Calculated properties

r2SCAN+rVV10 gives the reaction SiH4(g) + Cl* → H* + SiH3Cl(g) (exchange with a surface group; the two bonds swap partners) at a surface Si atom on Cl-covered Si(001)-2×1, strained by +3.0% in its plane (periodic surface cell, 2.51 nm²) a zero-point correction to the activation barrier (from the adsorbed state) of 0.01 eV, a zero-point correction to the transition-state energy (relative to the separated reactants) of 0.03 eV, a zero-point correction to the adsorption energy before reaction of 0.02 eV and a zero-point correction to the reaction energy (from the separated reactants to the separated products) of 0.03 eV.